Computed values

CaSc2S4 (calcium scandium sulfide) [#62] was studied in DFT (r2SCAN), where its heat of formation equals -2.28 eV per atom. Within DFT (r2SCAN), Ti15OsS32 (titanium osmium sulfide) [#8] is found to have a heat of formation of -1.39 eV per atom. Within DFT (r2SCAN), Nb7Rh intermetallic [#166] is found to have a heat of formation of -0.16 eV per atom. Within DFT (r2SCAN), Zr2CuAl5 intermetallic [#139] is found to have a heat of formation of -0.51 eV per atom. Within r2SCAN+rVV10, TaCu intermetallic [#129] is found to have a heat of formation of 0.06 eV per atom. Within DFT (r2SCAN), Ti2Mn intermetallic [#139] is found to have a heat of formation of -0.06 eV per atom. Within DFT (r2SCAN), CaTh3As4 (calcium thorium arsenide) [#221] is found to have a heat of formation of -1.62 eV per atom. Y3CuO6 [Ia-3] was studied in DFT (r2SCAN), where its heat of formation equals -2.91 eV per atom. Within r2SCAN+rVV10, Ho5PdSb2 [Pnma] is found to have a heat of formation of -0.98 eV per atom. Within DFT (r2SCAN), Cu2ZnSiSe2S2 [#7] is found to have a heat of formation of -0.58 eV per atom. TlFeO3 (thallium iron oxide) [#62] was studied in r2SCAN+U, where its heat of formation equals -1.26 eV per atom. LiNiN (lithium nickel nitride) [#123] was studied in DFT (r2SCAN), where its heat of formation equals -0.15 eV per atom. Zr6ON5 [#36] was studied in DFT (r2SCAN), where its heat of formation equals -2.06 eV per atom. SnSb2Te4 [R-3m] was studied in rev-vdW-DF2, where its heat of formation equals -0.17 eV per atom. In the lab, it shows a formation enthalpy of -140.4 kJ/mol (298 K, EMF). Within DFT (r2SCAN), Li3Rh2Zn4 intermetallic [#164] is found to have a heat of formation of -0.38 eV per atom. Within hybrid DFT (HSE06), Pb7Ti9O32 (lead titanium oxide) [#42] (spin polarization neglected) is found to have a heat of formation of -2.05 eV per atom.